compound  symmetry  system  method  result
PdRuSi4  R-3m, #166  Pd_Ru× center, 24-atom cell  DFT (PBEsol)  density of states within about 0.4 eV of the Fermi energy 0.266 states/eV per atom
Ti3ZrSi8  Amm2, #38  Ge_Si center (next to 4 Si and 4 Ti), 1 in 24  r2SCAN meta-GGA  density of states within about 0.4 eV of the Fermi energy 0.269 states/eV per atom
AlGaPSb  R3m, #160  Mg_Al center, 1 in 7  DFT (PBEsol)  density of states within about 0.4 eV of the Fermi energy 0.131 states/eV per atom
Al10MoW  P312, #149  -  DFT (PBEsol)  density of states within about 0.4 eV of the Fermi energy 0.190 states/eV per atom
Pd3Ni5Si2Ge6  Pm, #6  -  optB86b-vdW  density of states within about 0.4 eV of the Fermi energy 0.321 states/eV per atom
Fe15Zn  Pm-3m, #221  -  vdW-DF-C09  density of states within about 0.4 eV of the Fermi energy 0.993 states/eV per atom; spin polarisation of the electronic states near the Fermi level 6.23 %; largest single-site spin moment (m_max) 2.313 μB
PdRuSi  P-62m  -  LAK  density of states within about 0.4 eV of the Fermi energy 0.523 states/eV per atom; spin polarisation of the electronic states near the Fermi level -0.36 %; largest single-site spin moment (m_max) 0.696 μB
Co2WZr3Si3  Amm2, #38  -  rSCAN  density of states within about 0.4 eV of the Fermi energy 0.525 states/eV per atom